Computed values

Q: What does r2SCAN+D4 give for Al8C32AsN15H32Br24 in P1?
A: The ΔH_f is -0.38 eV atom⁻¹.

Q: What does DFT (r2SCAN) give for ordered In0.75Al0.25P in #115?
A: The ΔH_f is -0.46 eV atom⁻¹.

Task: estimate the DFT (r2SCAN) result for Pd4GeAs3 in Pm.
Answer: ΔH_f -0.32 eV atom⁻¹

Q: What does DFT (r2SCAN) give for La7YNb24O72 in #8?
A: The ΔH_f is -3.11 eV atom⁻¹.

Q: What does r2SCAN+rVV10 give for ZrTeSe in P21/m?
A: The ΔH_f is -1.30 eV atom⁻¹.

Task: estimate the r2SCAN+rVV10 result for KNa3Ga4Se6 in #12.
Answer: ΔH_f -1.04 eV atom⁻¹

Task: estimate the r2SCAN+rVV10 result for Li2Co3NbO8 in #212.
Answer: ΔH_f -1.97 eV atom⁻¹

Task: estimate the DFT (r2SCAN) result for LuRu in Pm-3m.
Answer: ΔH_f -0.45 eV atom⁻¹

Task: estimate the r2SCAN+rVV10 result for Sc6CdTe2 in P-62m.
Answer: ΔH_f -0.66 eV atom⁻¹

Task: estimate the hybrid DFT (HSE06) result for hexagonal InGaO3.
Answer: ΔH_f -1.79 eV atom⁻¹

Task: estimate the DFT (r2SCAN) result for Ti5Ga4 in #193.
Answer: ΔH_f -0.50 eV atom⁻¹

Task: estimate the DFT (r2SCAN) result for CrP in #62.
Answer: ΔH_f -0.57 eV atom⁻¹
Measurements on it find a formation enthalpy of -106.7 kJ/mol, or -0.5529 eV/atom (298 K, relative to red phosphorus).

Q: What does r2SCAN+rVV10 give for AgV2Se4 in #156?
A: The ΔH_f is -0.69 eV atom⁻¹.

Task: estimate the r2SCAN+rVV10 result for epsilon-TaN in #189.
Answer: ΔH_f -1.43 eV atom⁻¹
In experiments on TaN (phase not stated), the formation enthalpy is -58.2 kcal/mol (298 K).

Task: estimate the DFT (r2SCAN) result for NbPt3 in #139.
Answer: ΔH_f -0.71 eV atom⁻¹

Q: What does DFT (r2SCAN) give for CaLuF5 in C2/c?
A: The ΔH_f is -4.22 eV atom⁻¹.